1. 4H-SiC (space group P63mc), Pd on Si's site, 4H polytype, charge +1, spin 1/2, on the hexagonal site of Si, about C3v symmetry, nucleus: Si with 4 C at 1.88 to 1.89 Å, 4.63 Å from the atom with the most spin, mean of 3 alike: HSE06 (remark: the isotropic part lacks core polarization) isotropic ²⁹Si hyperfine coupling a -3.67 MHz, axial ²⁹Si hyperfine coupling b (A∥ = a + 2b) -0.72 MHz
2. amorphous In-Zn mixed oxide with a molar In-to-Zn ratio of 1:2, O atom (bonded to 2 In and 2 Zn; 2.81 Å from the defect) at an O vacancy holding one H (charge +1; as H on metal; the missing O was bonded to 2 In and 2 Zn; nearest metals Zn at 2.0 Å, In at 2.1 Å, Zn at 2.1 Å, In at 2.5 Å and Zn at 2.9 Å): HSE06 on r2SCAN geometries (remark: such values missed their lab check; a learned potential made the glass) quadrupole coupling C_Q of ¹⁷O -2.58 MHz
3. clean rutile TiO<sub>2</sub>(110), ordered monolayer of the phosphonic acid C11H25O4P (R-PO(OH)2 → RPO3H* + H*, R = 11-hydroxyundecyl, H* on a surface anion), packing density 3.49 molecules/nm², 2 per supercell: rev-vdW-DF2 (remark: sensitive to the slab's thickness; protons moved, so the layer isn't quite the equation's product) number of gauche bonds in the tails 0 per cell, mean number of bonds to the surface 1.5 per molecule, mean bond length from the molecule's O to the surface's Ti 2.08 Å
4. a single Ta adatom at an A step (with a square microfacet) of Ti(0001): r2SCAN+rVV10 (remark: this method missed its lab check on barriers; the adatom is metastable, as it's lower once it enters or rearranges the surface; it may sink or react before it hops) hopping barrier along the step's foot 0.600 eV, barrier for descending the step by a hop, from its upper edge 0.484 eV, barrier for descending the step by exchange, from its upper edge 0.328 eV
5. reaction SiI<sub>2</sub>OC(CH<sub>3</sub>)(CHC(CH<sub>3</sub>)(O))* → acac* + SiI<sub>2</sub>* on Sc/Si-terminated ScSi(010) (axes c < a < b), acac: acetylacetonate: RPBE//rev-vdW-DF2 (remark: only an estimate, as no saddle converged; a reactant or product has no intact minimum; further bonds break past the saddle) activation barrier from the adsorbed reactant 0.26 eV
6. gas-phase ion-pair formation e⁻ + SnCl2(PMe3) → SnCl2⁻ + PMe3⁺ + e⁻: CCSD(T)//ωB97X-D3(BJ) (remark: not checked against measurements) thermochemical threshold energy at 0 K 7.34 eV
7. sapphire (alumina), Hf–H defect pair (Hf<sub>Al</sub>–H<sub>i</sub>), charge -2, atom: O with 2 Al at 1.75 to 1.79 Å and 1 Hf at 2.10 Å, 2.1 Å from the defect: PBEsol ΔSCF on r2SCAN geometries (remark: such values missed their lab check) core-level O 1s binding-energy shift (relative to the perfect crystal) -1.92 eV
8. diffusion of the interstitial N in bulk θ-CuAl2: rev-vdW-DF2 (remark: the same calculation in r2SCAN missed its lab check) migration barrier 1.53 eV
9. bilayer of BiTeI (Te-Bi-I from the bottom) on BiTeI (I-Bi-Te from the bottom) sliding from AcB CaB to AcB AbC stacking, stacking order: bottom → top, anions: uppercase: r2SCAN+rVV10 (remark: this method missed its lab check) width of a shear domain wall (Frenkel-Kontorova model) 2.68 nm
10. gaseous YCl3(NMe3), name: trichloro(trimethylamine)yttrium: binary-encounter-Bethe (BEB) theory on Hartree-Fock orbitals with an ωB97M-V threshold (remark: not checked against measurements) total electron-impact ionization cross section at 100 eV 22.0 Å², total electron-impact ionization cross section at 200 eV 17.3 Å², total electron-impact ionization cross section at 500 eV 10.1 Å², total electron-impact ionization cross section at 1000 eV 6.11 Å²
11. gaseous [LiBr]2, name: lithium bromide dimer: binary-encounter-Bethe (BEB) theory on G0W0 levels//ωB97X-D3(BJ) (remark: not checked against measurements) total electron-impact ionization cross section at 100 eV 11.4 Å², total electron-impact ionization cross section at 200 eV 8.27 Å², total electron-impact ionization cross section at 500 eV 4.56 Å², total electron-impact ionization cross section at 1000 eV 2.69 Å²
12. a-Si<sub>3</sub>N<sub>4</sub> with 4.3 NH<sub>2</sub> sites/nm² and 4.3 NH sites/nm², band of the antisymmetric N-H stretch of hydrogen-bonded NH2 bonded to Si (one mode per cell) at the reacting site after the step N-H* + SiMe3(NMe2) → N-SiMe3* + HNMe2, 1.2 nm² supercell: r2SCAN+rVV10 (remark: one small patch, and a learned potential made the glass; the product may have lower forms) mean length of the stretching bonds 1.010 Å, Cartesian force constant between the bond's two atoms (along the bond) 42.2 eV/Å²
13. organosilicate glass (SiCOH) with one methyl group to each Si (modelled as Si22C22O33H66), reaction Si-CH3 + H2S → Si-SH + CH4 of one molecule with one Si-CH3 bond, at one 1.84 Å bond picked as typical, with the attacked Si bonded to O at 1.62, O at 1.63, O at 1.63 and C at 1.84 Å, and the leaving C to 3 H and 1 Si at angles of 111°, 111° and 111° to the bond: transition-state theory on r2SCAN+rVV10 (remark: not checked against measurements; the glass is a bond-switching model; may be several orders of magnitude too high; no tunnelling or back reaction) log10 of the rate constant in s⁻¹ (once the molecule is beside the bond, 25 °C) -30.7, log10 of the rate per bond in s⁻¹ (in equilibrium with the gas at 1 bar, 25 °C) -34.5
14. Ir(111), with a quarter layer of O in fcc hollows (2×2), band of the symmetric Ir-O stretch of OH bonded to two Ir (one mode per cell) at the reacting site after the step Ru(EtCp)2 → C14H17Ru* + H* (Ru(EtCp)2 dissociates at a C-H bond of an ethyl's CH3), 1.0 nm² supercell: PBEsol (remark: the product may have lower forms) mean length of the stretching bonds 2.147 Å
15. a single Co adatom on Mo(110) with Pt in a quarter of its top layer: RPBE (remark: not checked against measurements; functionals disagree on its spin; the added element's arrangement is assumed) hopping diffusion barrier in the easiest direction 0.693 eV, barrier for exchange with a surface atom 0.715 eV
16. α-cristobalite SiO2(101) with 4.9 single silanols per nm², band of the bend of OH bonded to Hf and Si (one mode per cell) at the reacting site before the step O-HfCl3* + H → O-HfCl2* + HCl (earlier: HfCl4 binds at O-H and loses Cl as HCl), 1.6 nm² cell: rev-vdW-DF2 (remark: not checked against measurements) infrared intensity (per cell, field normal to the surface) 100 km/mol